Crystal	Symmetry	Case	Theory	Remark	Result
MoRh3Al2	P4/mmm	Fe substituting for Rh (13-fold site), 1 in 12	HSE06	-	electronic density of states near the Fermi level (within about 0.4 eV) 0.211 states/eV per atom
LaSc3Zn4	P4/mmm	Mg_Sc center (site 2 of 3), 1 in every 12 substituted	r2SCAN+D3(BJ)	-	electronic density of states near the Fermi level (within about 0.4 eV) 0.782 states/eV per atom
YNi4In	F-43m	-	HISS	-	electronic density of states near the Fermi level (within about 0.4 eV) 0.461 states/eV per atom
2Ha-TaSe2	-	La_Ta center, 1 in every 8 substituted	BEEF-vdW	doubtful: the cells may differ in a second way, such as a distortion that only some of them made, so their differences needn't come from the stated change	electronic density of states near the Fermi level (within about 0.4 eV) 0.557 states/eV per atom
Pd8AgGa2	C2/m	-	PBEsol	-	electronic density of states near the Fermi level (within about 0.4 eV) 0.586 states/eV per atom; Hill shear modulus 49.68 GPa; Hill-averaged Young's modulus 136.3 GPa; VRH Poisson's ratio 0.372; aggregate compressional wave velocity VP 4.635 km s⁻¹; aggregate shear-wave velocity VS 2.093 km s⁻¹
CaZn2GaAl	I-4m2	Mg_Zn center, 1 in every 10 substituted	HSE06	-	electronic density of states near the Fermi level (within about 0.4 eV) 0.303 states/eV per atom
NbPt9Ga2	P4/mmm	Cd_Ga center, 1 in every 4 substituted	r2SCAN+SOC	-	electronic density of states near the Fermi level (within about 0.4 eV) 0.473 states/eV per atom
Li4AgCu	Amm2	-	r2SCAN	-	electronic density of states near the Fermi level (within about 0.4 eV) 0.325 states/eV per atom
Rh3PtTe8	C2/m	-	rev-vdW-DF2	-	electronic density of states near the Fermi level (within about 0.4 eV) 0.457 states/eV per atom
MoPd12Au3	P4/mmm	Pt substituting for Au (site 2 of 2), 1 in 6	r2SCAN	-	electronic density of states near the Fermi level (within about 0.4 eV) 1.091 states/eV per atom
RhCo2Ni3Al6	Amm2	-	HSE06	-	electronic density of states near the Fermi level (within about 0.4 eV) 0.267 states/eV per atom
Y5N	R-3m	-	r2SCAN	-	electronic density of states near the Fermi level (within about 0.4 eV) 1.073 states/eV per atom